{"compound": "NaLi2NbO4", "space_group": "Pmn2_1", "method": "hybrid DFT (HSE06)", "theoretical VBM–CBM gap [eV]": 6.53}
{"compound": "MgZr3Cu4", "space_group": "R-3m", "method": "DFT (PBE)", "formation energy from the elements [eV per atom]": -0.13}
{"compound": "ReOsIr2", "space_group": "Cmcm", "system": "ISPIN = 1", "method": "DFT (PBE)", "shear modulus [GPa]": 217, "E-modulus [GPa]": 547}
{"compound": "barium yttrium tantalate", "space_group": "R-3", "method": "hybrid DFT (HSE06)", "total magnetic moment per atom [μB per atom]": 0.00}
{"compound": "B2 rubidium bromide", "method": "HSEsol", "formation energy from the elements [eV per atom]": -1.86, "experiment": "RbBr (Fm-3m): formation enthalpy -2.0448 eV/atom (298 K)"}
{"compound": "Bi2O2S", "space_group": "P4/nmm", "method": "optB86b-vdW", "formation energy from the elements [eV per atom]": -1.00}
{"compound": "ReCoNi2", "space_group": "Pmmn", "method": "DFT (r2SCAN)", "shear modulus [GPa]": 113, "E-modulus [GPa]": 297}
{"compound": "MoMn3B4", "space_group": "Pm", "method": "DFT (PBE)", "theoretical density [g/cc]": 7.04, "energy above the lowest-energy combination of other phases [meV/atom]": 46, "cohesive energy E_c [eV per atom]": 5.83, "total density of states (TDOS) at E_F [per eV per atom]": 0.53}